We ran r2SCAN on Rb<sub>2</sub>Cd<sub>2</sub>Si<sub>2</sub>O<sub>7</sub> (space group P-31m, no. 162) and found that its formation energy per atom is -2.25 eV per atom.
When SnSe (space group Pmn2<sub>1</sub>, no. 31) is calculated with HSE06, the calculated bandgap is 1.23 eV. In experiments on SnSe (B29, Pnma), the band gap is 0.88 eV.